1. monoclinic HfO$_2$ (space group P2$_1$/c), complex formed by Sr at the Hf position and Cu in an interstitial position (Sr$_\text{Hf}$–Cu$_\text{i}$), lowest formation energy configuration for each q: DD-r2SCAN (remark: not checked against measurements) relaxation volume (charge +1, Fermi level at the valence band top) 20.6 Å³, relaxation volume (charge +1, Fermi level at the conduction band bottom) 21.9 Å³, slope of the formation energy with tensile biaxial strain in the (001) plane (charge +1, Fermi level at the valence band top) -400 meV/%, slope of the formation energy with tensile strain under uniaxial stress along [100] (charge +1, Fermi level at the valence band top) -200 meV/%
2. wurtzite AlN (space group P6$_3$mc), complex formed by Hf at the Al position and H in an interstitial position (Hf$_\text{Al}$–H$_\text{i}$), lowest formation energy configuration for each q: DFT-r2SCAN (remark: not checked against measurements) relaxation volume (charge 0) 10.9 Å³, slope of the formation energy with tensile biaxial strain in the (001) plane (charge 0) -220 meV/%, slope of the formation energy with tensile strain under uniaxial stress along [100] (charge 0, minimum over orientations) -89 meV/%, slope of the formation energy with tensile strain under uniaxial stress along [100] (charge 0, maximum over orientations) -57 meV/%
3. 4H-SiC, complex formed by Cl at the C position and Ga at the Si position (Cl$_\text{C}$–Ga$_\text{Si}$), lowest formation energy configuration for each q: DFT-r2SCAN (remark: not checked against measurements) relaxation volume (charge 0) 15.6 Å³, slope of the formation energy with tensile biaxial strain in the (001) plane (charge 0) -466 meV/%, slope of the formation energy with tensile strain under uniaxial stress along [100] (charge 0, minimum over orientations) -201 meV/%, slope of the formation energy with tensile strain under uniaxial stress along [100] (charge 0, maximum over orientations) -157 meV/%